KNaGa2Se4 [I422] / r²SCAN+rVV10 / calculated density: 4.44 g/cm3 / decomposition energy ΔEd (compound minus competing phases): 24 meV/atom / cohesive energy of the solid: 3.41 eV atom⁻¹
SrHgF4 [#140] / PBEsol / calculated density: 6.53 g/cm3
InGaS2 [P-1] / r²SCAN+rVV10 / calculated density: 4.63 g/cm3 / cohesive energy of the solid: 3.65 eV atom⁻¹
LiCuP [#129] / PBEsol / calculated density: 4.12 g/cm3 / total DOS at the Fermi energy: 0.34 per eV per atom
Ta3Nb3BeSn2 [P-62m] / r2SCAN / calculated density: 10.91 g/cm3 / decomposition energy ΔEd (compound minus competing phases): 28 meV/atom / cohesive energy of the solid: 6.07 eV atom⁻¹ / total DOS at the Fermi energy: 0.38 per eV per atom
ThScB4 [#191] / PBEsol / calculated density: 7.77 g/cm3 / total DOS at the Fermi energy: 0.25 per eV per atom
Ag2Cd5In4Se12 [P21] / r²SCAN+rVV10 / calculated density: 5.57 g/cm3 / decomposition energy ΔEd (compound minus competing phases): 7 meV/atom / cohesive energy of the solid: 3.07 eV atom⁻¹
AlRhO3 [#194] / r2SCAN / calculated density: 6.04 g/cm3 / cohesive energy of the solid: 5.63 eV atom⁻¹
K2Rh3S6 [#162] / r2SCAN / calculated density: 4.03 g/cm3 / cohesive energy of the solid: 4.08 eV atom⁻¹ / total DOS at the Fermi energy: 0.81 per eV per atom
LaCo4B4 [#86] / r2SCAN / calculated density: 7.34 g/cm3 / decomposition energy ΔEd (compound minus competing phases): 25 meV/atom / cohesive energy of the solid: 5.62 eV atom⁻¹ / total DOS at the Fermi energy: 0.38 per eV per atom
NbSBr [#160] / r²SCAN+D4 / calculated density: 5.40 g/cm3
Ni2TaTe3 [P21/m] / r²SCAN+rVV10 / calculated density: 8.28 g/cm3 / cohesive energy of the solid: 4.66 eV atom⁻¹ / total DOS at the Fermi energy: 0.375 per eV per atom
MgCoSb [#216] / r2SCAN / calculated density: 6.21 g/cm3 / cohesive energy of the solid: 3.10 eV atom⁻¹ / total DOS at the Fermi energy: 0.898 per eV per atom
BaPdTlBi [#63] / r²SCAN+rVV10 / calculated density: 9.06 g/cm3 / cohesive energy of the solid: 3.54 eV atom⁻¹ / total DOS at the Fermi energy: 0.523 per eV per atom
scheelite-type LuVO4 [I41/a] / PBEsol / calculated density: 7.17 g/cm3 [expt.: LuVO4 (zircon-type, I41/amd): density = 6.266 g/cm³ (single crystal, 296 K, X-ray density, single-crystal X-ray diffraction)]
magnesium indium selenide [#82] / r²SCAN+rVV10 / calculated density: 4.80 g/cm3 / cohesive energy of the solid: 3.47 eV atom⁻¹
K2Mg2(SO4)3 [P213] / r2SCAN / calculated density: 2.82 g/cm3 / decomposition energy ΔEd (compound minus competing phases): -28 meV/atom / cohesive energy of the solid: 4.65 eV atom⁻¹ [expt.: density = 2.829 g/cm³ (langbeinite)]
K4MgAs2 [#166] / r²SCAN+rVV10 / calculated density: 2.05 g/cm3 / decomposition energy ΔEd (compound minus competing phases): 92 meV/atom / cohesive energy of the solid: 2.20 eV atom⁻¹
Sc3BBi [#221] / r2SCAN / calculated density: 5.76 g/cm3 / decomposition energy ΔEd (compound minus competing phases): 15 meV/atom / cohesive energy of the solid: 4.76 eV atom⁻¹ / total DOS at the Fermi energy: 0.56 per eV per atom
LiTlCdS2 [#160] / r2SCAN / calculated density: 5.56 g/cm3
MgTa2S4 [#44] / r2SCAN / calculated density: 6.66 g/cm3 / cohesive energy of the solid: 5.54 eV atom⁻¹
K2ZrO3 [Cmc21] / r2SCAN / calculated density: 3.37 g/cm3 / cohesive energy of the solid: 5.34 eV atom⁻¹ [expt.: K2ZrO3 (Pnma): density = 3.3 g/cm³ (single crystal, X-ray density, X-ray diffraction)]
Pd2ZnAl [Fm-3m] / r2SCAN / calculated density: 9.02 g/cm3 / decomposition energy ΔEd (compound minus competing phases): 12 meV/atom / cohesive energy of the solid: 4.06 eV atom⁻¹ / total DOS at the Fermi energy: 0.34 per eV per atom
TaN [P-62m] / r2SCAN / calculated density: 14.25 g/cm3 / decomposition energy ΔEd (compound minus competing phases): -108 meV/atom / cohesive energy of the solid: 7.73 eV atom⁻¹ / total DOS at the Fermi energy: 0.08 per eV per atom [expt.: density = 14.1 g/cm³ (hexagonal, directly measured, not X-ray density), cohesive energy = 7.8 eV per atom (hexagonal, atomization enthalpy at 298 K, thermochemical cycle)]
Pa3Ir [#62] / r2SCAN / calculated density: 15.59 g/cm3 / cohesive energy of the solid: 6.94 eV atom⁻¹ / total DOS at the Fermi energy: 1.674 per eV per atom
hafnium silicon telluride [#129] / r²SCAN+rVV10 / calculated density: 8.35 g/cm3 / decomposition energy ΔEd (compound minus competing phases): -23 meV/atom / cohesive energy of the solid: 5.48 eV atom⁻¹ / total DOS at the Fermi energy: 0.21 per eV per atom [expt.: density = 8.47 g/cm³ (calculated from lattice parameters)]
Ti2TaO [R-3m] / r2SCAN / calculated density: 8.82 g/cm3 / decomposition energy ΔEd (compound minus competing phases): 48 meV/atom / total DOS at the Fermi energy: 0.64 per eV per atom
SrHg3 [#127] / r²SCAN+rVV10 / calculated density: 10.63 g/cm3 / decomposition energy ΔEd (compound minus competing phases): 46 meV/atom / cohesive energy of the solid: 1.48 eV atom⁻¹ / total DOS at the Fermi energy: 0.48 per eV per atom
CoAsO4 [#65] / r2SCAN / calculated density: 6.17 g/cm3 / cohesive energy of the solid: 4.42 eV atom⁻¹
Li2In2SiSe4 [#72] / r²SCAN+rVV10 / calculated density: 4.37 g/cm3 / decomposition energy ΔEd (compound minus competing phases): 152 meV/atom / cohesive energy of the solid: 3.45 eV atom⁻¹
Cs2SbF7 [#225] / r2SCAN / calculated density: 4.12 g/cm3 / decomposition energy ΔEd (compound minus competing phases): 230 meV/atom / cohesive energy of the solid: 3.60 eV atom⁻¹
KCaPd2H4 [#123] / r2SCAN / calculated density: 4.64 g/cm3 / decomposition energy ΔEd (compound minus competing phases): 16 meV/atom / cohesive energy of the solid: 3.03 eV atom⁻¹ / total DOS at the Fermi energy: 0.16 per eV per atom